{"formula": "AgAlSnTe2S2", "sg": "C2", "xc": "r2SCAN", "V/N [A^3/atom]": 29.0}
{"formula": "Sn3SiGe4", "sg": "P-43m", "xc": "r2SCAN+SOC", "V/N [A^3/atom]": 26.7}